Simulation summary

an isolated pair of neutral V and Rb atoms, lowest electronic state found, spin-unrestricted / scalar-relativistic LDA (remark: unlike r2SCAN's) / net number of unpaired spins at a separation of 2 Å: 4 / net number of unpaired spins at a separation of 2.2 Å: 4 / net number of unpaired spins at a separation of 2.4 Å: 4
isolated neutral Na–Nb diatomic system, lowest electronic state found, spin-unrestricted / scalar-relativistic MP2 (remark: unlike r2SCAN's) / net number of unpaired spins at a separation of 1.1 Å: 0.00
isolated neutral S–Tl diatomic system, lowest electronic state found, spin-unrestricted / scalar-relativistic Hartree-Fock (remark: unlike r2SCAN's) / net number of unpaired spins at a separation of 0.3 Å: 1 / net number of unpaired spins at a separation of 0.35 Å: 1 / net number of unpaired spins at a separation of 0.4 Å: 1 / net number of unpaired spins at a separation of 0.45 Å: 3 / net number of unpaired spins at a separation of 0.5 Å: 3
an isolated pair of neutral K and Ga atoms, lowest electronic state found, spin-unrestricted / scalar-relativistic r²SCAN / net number of unpaired spins at a separation of 0.5 Å: 2 / net number of unpaired spins at a separation of 0.6 Å: 2 / net number of unpaired spins at a separation of 0.7 Å: 2 / net number of unpaired spins at a separation of 0.8 Å: 2 / net number of unpaired spins at a separation of 0.9 Å: 2 / net number of unpaired spins at a separation of 1 Å: 2
isolated neutral Be–As diatomic system, lowest electronic state found, spin-unrestricted / scalar-relativistic LDA (remark: unlike r2SCAN's) / net number of unpaired spins at a separation of 2 Å: 1
isolated neutral Ti–As diatomic system, lowest electronic state found, spin-unrestricted / scalar-relativistic ωB97M-V (remark: unlike r2SCAN's) / net number of unpaired spins at a separation of 1.6 Å: 1
isolated neutral Co–Kr diatomic system, lowest electronic state found, spin-unrestricted / scalar-relativistic MP2 (remark: less sure, as one determinant describes the pair poorly; unlike r2SCAN's) / net number of unpaired spins at a separation of 1.8 Å: 3
isolated neutral B–Ta diatomic system, lowest electronic state found, spin-unrestricted / scalar-relativistic MP2 (remark: less sure, as one determinant describes the pair poorly; unlike r2SCAN's) / net number of unpaired spins at a separation of 1.3 Å: 0.00 / net number of unpaired spins at a separation of 1.4 Å: 0.00
isolated neutral B–Pb diatomic system, lowest electronic state found, spin-unrestricted / scalar-relativistic r²SCAN / net number of unpaired spins at a separation of 0.5 Å: 1 / net number of unpaired spins at a separation of 0.6 Å: 1 / net number of unpaired spins at a separation of 0.7 Å: 1 / net number of unpaired spins at a separation of 0.8 Å: 1 / net number of unpaired spins at a separation of 0.9 Å: 1 / net number of unpaired spins at a separation of 1 Å: 1
isolated neutral H–Zr diatomic system, lowest electronic state found, spin-unrestricted / scalar-relativistic Hartree-Fock (remark: unlike r2SCAN's) / net number of unpaired spins at a separation of 0.7 Å: 1 / net number of unpaired spins at a separation of 1.2 Å: 1
isolated neutral Li–S diatomic system, lowest electronic state found, spin-unrestricted / scalar-relativistic r²SCAN / net number of unpaired spins at a separation of 1.2 Å: 1 / net number of unpaired spins at a separation of 1.3 Å: 1 / net number of unpaired spins at a separation of 1.4 Å: 1 / net number of unpaired spins at a separation of 1.5 Å: 1 / net number of unpaired spins at a separation of 1.6 Å: 1
isolated neutral Mn–Tl diatomic system, lowest electronic state found, spin-unrestricted / scalar-relativistic CCSD(T) (remark: unlike r2SCAN's) / net number of unpaired spins at a separation of 1.5 Å: 2
isolated neutral F–Si diatomic system, lowest electronic state found, spin-unrestricted / scalar-relativistic Hartree-Fock (remark: unlike r2SCAN's) / net number of unpaired spins at a separation of 0.15 Å: 3
an isolated pair of neutral I and Cs atoms, lowest electronic state found, spin-unrestricted / scalar-relativistic r²SCAN / net number of unpaired spins at a separation of 1 Å: 2 / net number of unpaired spins at a separation of 1.1 Å: 2 / net number of unpaired spins at a separation of 1.2 Å: 2 / net number of unpaired spins at a separation of 1.3 Å: 2 / net number of unpaired spins at a separation of 1.4 Å: 2 / net number of unpaired spins at a separation of 1.5 Å: 2
isolated neutral As–Cs diatomic system, lowest electronic state found, spin-unrestricted / scalar-relativistic r²SCAN / net number of unpaired spins at a separation of 1.4 Å: 0.00 / net number of unpaired spins at a separation of 1.5 Å: 0.00 / net number of unpaired spins at a separation of 1.6 Å: 0.00 / net number of unpaired spins at a separation of 1.8 Å: 0.00 / net number of unpaired spins at a separation of 2 Å: 0.00 / net number of unpaired spins at a separation of 2.2 Å: 0.00
an isolated pair of neutral Cu and W atoms, lowest electronic state found, spin-unrestricted / scalar-relativistic MP2 (remark: unlike r2SCAN's) / net number of unpaired spins at a separation of 0.9 Å: 5
isolated neutral Co–Ru diatomic system, lowest electronic state found, spin-unrestricted / scalar-relativistic ωB97M-V (remark: unlike r2SCAN's) / net number of unpaired spins at a separation of 0.6 Å: 1 / net number of unpaired spins at a separation of 0.9 Å: 1 / net number of unpaired spins at a separation of 1.5 Å: 1
isolated neutral K–Mo diatomic system, lowest electronic state found, spin-unrestricted / scalar-relativistic CCSD(T) (remark: unlike r2SCAN's) / net number of unpaired spins at a separation of 1.8 Å: 3
an isolated pair of neutral Cu and Cs atoms, lowest electronic state found, spin-unrestricted / scalar-relativistic ωB97M-V (remark: unlike r2SCAN's) / net number of unpaired spins at a separation of 0.6 Å: 2 / net number of unpaired spins at a separation of 0.7 Å: 0.00
isolated neutral Rh–In diatomic system, lowest electronic state found, spin-unrestricted / scalar-relativistic r²SCAN / net number of unpaired spins at a separation of 0.9 Å: 0.00 / net number of unpaired spins at a separation of 1 Å: 2 / net number of unpaired spins at a separation of 1.1 Å: 2 / net number of unpaired spins at a separation of 1.2 Å: 2 / net number of unpaired spins at a separation of 1.3 Å: 0.00 / net number of unpaired spins at a separation of 1.4 Å: 0.00
isolated neutral Ni–As diatomic system, lowest electronic state found, spin-unrestricted / scalar-relativistic ωB97M-V (remark: unlike r2SCAN's) / net number of unpaired spins at a separation of 0.4 Å: 1 / net number of unpaired spins at a separation of 0.45 Å: 1 / net number of unpaired spins at a separation of 1.8 Å: 3
isolated neutral Kr–Lu diatomic system, lowest electronic state found, spin-unrestricted / scalar-relativistic r²SCAN / net number of unpaired spins at a separation of 2.4 Å: 1 / net number of unpaired spins at a separation of 2.6 Å: 1 / net number of unpaired spins at a separation of 2.8 Å: 1 / net number of unpaired spins at a separation of 3 Å: 1 / net number of unpaired spins at a separation of 3.25 Å: 1 / net number of unpaired spins at a separation of 3.5 Å: 1
isolated neutral Xe–Ta diatomic system, lowest electronic state found, spin-unrestricted / scalar-relativistic r²SCAN (remark: spin-contaminated, so the true ground state's may differ) / net number of unpaired spins at a separation of 0.5 Å: 1
an isolated pair of neutral P and Cr atoms, lowest electronic state found, spin-unrestricted / scalar-relativistic Hartree-Fock (remark: unlike r2SCAN's) / net number of unpaired spins at a separation of 1.4 Å: 5